Simulation summary

When Te at the fcc Ag Σ5 (310)[001] symmetric tilt GB (areal solute density 1/1.07 nm⁻²) is calculated with r2SCAN (remark: not checked against measurements), the E_seg^FS (substitutional site in bulk Ag → as-cleaved surface site, negative = bound) is -1.40 eV.